First-principles data

crystal  system  method  remark  result
AuZn(111) (Pm-3m)/BN(0001) (P6_3/mmc) interface  -  r2SCAN+rVV10  -  minimum interfacial distance 3.04 Å; interfacial dipole shift 0.92 eV
Re(0001)–AlN(10−10) (wurtzite type) interface  -  r2SCAN+rVV10  -  metal–substrate distance 2.19 Å
InAlP2(110) covered by Cu  -  r2SCAN with HSE06 band edges  this method failed a lab check: a barrier's change between two contacts on one III–V crystal; this method failed a lab check: a barrier's change between two nitrides or other such compounds on Si or Ge  electron barrier height 1.11 eV; hole barrier height 1.12 eV
LaGa2(10-12) (P6/mmm)/InGaP2(100) (P-4m2) [zincblende (110)] interface  -  r2SCAN+rVV10  -  minimum interfacial distance 2.34 Å; interfacial dipole shift -2.12 eV
AlN(0001) covered by ScRh  -  DFT-r2SCAN  -  interfacial energy per unit area (γ_int) 1.95 J m⁻²
β-(Al0.125Ga0.875)2O3/β-(In0.125Ga0.875)2O3 grown on β-(Al0.125Ga0.875)2O3(−201)  -  a dielectric-dependent hybrid + SOC  this method failed a lab check: barrier for holes  valence band discontinuity ΔEv (positive if higher in β-(Al0.125Ga0.875)2O3) -0.160 eV
crystalline Ti on amorphous HfO2  -  r2SCAN with HSE06 band edges  a learned potential made the glass; doubtful  hole barrier height 4.371 eV
Ni(111) (Fm-3m)/AlInN2(010) (Pmc2_1) [wurtzite (10-10)] interface  -  r2SCAN+rVV10  -  minimum interfacial distance 1.96 Å; interfacial dipole shift 0.74 eV
GaN(10-10) covered by NiGe  -  r2SCAN with HSE06 band edges  this method failed its lab check  electron barrier height 1.05 eV; hole barrier height 2.10 eV
PrMg(100) (Pm-3m)/TiNiSn(100) (F-43m) interface  -  r2SCAN+rVV10  -  minimum interfacial distance 2.63 Å; interfacial dipole shift -1.27 eV
Na as an interstitial at the interface of SiO2 on Si(001), model with a dimer  1.69×10¹⁴ per cm²  DFT-HSE06  includes band bending; an idealized interface; this method failed its lab check  dopant-induced potential step at the SiO2/Si interface (positive when SiO2 bands rise relative to Si) -1.51 eV
SiC(110) (F-43m) contacted by TiGa3(112) (I4/mmm)  -  r2SCAN+rVV10 with HSE06 band edges  this method failed a lab check: a barrier's change between two metals on one substrate  electron barrier height 0.65 eV; hole barrier height 1.57 eV
amorphous Ca0.7Y0.3O1.15 on 4H-SiC  -  r2SCAN with hybrid band edges  a learned potential made the glass  valence-band offset ΔEv (barrier for holes) 2.99 eV
interfacial N_Si in the graded model of SiO2 on Si(001)  incorporated dose: 1.69x10^14 at/cm2  DFT-HSE06  another sort of site lies lower; a nearly equal site gives another shift; an idealized interface; this method failed its lab check  interface segregation energy E_seg with respect to bulk Si -1.17 eV; dopant-induced potential step at the SiO2/Si interface (positive when SiO2 bands rise relative to Si) -0.13 eV
film of SiO2(10-10) (P3_221) on LaFeO3(110) (Pnma)  -  r2SCAN+rVV10 with HSE06 band edges  -  valence band discontinuity ΔEv (positive if higher in SiO2) -1.93 eV; conduction band discontinuity ΔEc (positive if higher in SiO2) 2.27 eV
Pt(111)–YF3(010) (β-YF3 type) interface  -  r2SCAN+rVV10  this method failed a lab check: a work of adhesion's change between two substrates  interfacial cleavage energy 0.45 J m⁻²; work of adhesion (limited to the metal's work of cohesion) 0.45 J m⁻²; equilibrium wetting angle θeq 142 deg